First-principles data

(100) antiperovskite Mn3ZnN surface in Pm-3m by DFT-r2SCAN (remark: on the MnZn side of (100), next to Mn) → H2 dissociation barrier starting from the gas-phase molecule at the r2SCAN level 0.17 eV, transition-state energy E_TS for dissociative adsorption of H2 (r²SCAN) 0.17 eV
La2Si3O9 in C2/c by DFT-HSE06 → total magnetic moment per atom 0.00 μB/atom
CuIn2AsS2 in I-4m2, aluminum interstitial by the study of a defect (r2SCAN, against HSE06's band edges) → formation energy of the defect with the Fermi level at mid-gap, under growth conditions that favour it 2.42 eV
ScRhAl5 in P4/mmm, oxygen interstitial by DFT-r2SCAN → binding energy of a single interstitial O atom 3.45 eV, V(host + one O atom) − V(host) 8.8 Å³, O-induced change in net cell magnetic moment (one atom added) 0.00 μ_B
CaH(BH4) in Pmn21 by DFT-HSE06 → calculated band gap 4.83 eV
(02-21) Mo7Cr surface in R-3m by DFT-r2SCAN → surface energy 3.12 J m-2
B2 NiSi by DFT-r2SCAN → D_calc 6.57 g/cc, E_compound − E_competing phases 240 meV per atom, cohesive energy E_c 4.88 eV/atom, DOS at the Fermi level 0.21 per eV per atom; vs measured: NiSi (B31 (MnP type), Pnma): density 5.86 g/cm³
Tb4Pt3Zn in Pm by DFT-r2SCAN → atomic volume 22.4 A^3/atom
(001) Ca5Ag3 surface in I4/mcm by BEEF-vdW, on RPBE's structures → BEEF-vdW oxygen adsorption energy E_ads -2.90 eV
Zn4Se3S in P-43m by r2SCAN+rVV10 → atomic volume 21.6 A^3/atom
(112) CaNiGe3 surface in I4mm, slab: large by RPBE → carbon adsorption energy calculated with the RPBE functional 3.40 eV
chalcopyrite AgGaSe2 in I-42d, neutral Se vacancy by DFT-r2SCAN → net magnetic moment of the vacancy supercell relative to the pristine supercell 0.00 μ_B
PtZnGe in F-43m, (111) surface by RPBE → RPBE molecular adsorption energy of O2 -0.55 eV
(011) monazite-type CaSO4 surface by DFT-r2SCAN → surface energy 0.37 J m-2
Hf3Ag4Ga4 in Immm, (121) surface by DFT-r2SCAN → surface energy 1.31 J m-2
Zr3O in R-3c, (11-26) surface by r2SCAN+rVV10 → electron work function 3.34 eV